| compound | space group | theory | HSE06-calculated overall uniaxial share of spin polarisation at the conduction band edge [%] | HSE06 lowest direct band gap minus fundamental band gap, both including spin–orbit coupling [eV] | ΔE_valley (VBM, HSE06) [meV] | Rashba contribution to the spin texture at the conduction band edge (HSE06) [%] | HSE06 Rashba fraction of the VBM spin texture [%] |
|---|---|---|---|---|---|---|---|
| WZn3N4 | Pmn21, No. 31 | HSE06 with spin-orbit coupling | 84 | 0.18 | 0.000 | 13 | 0.00 |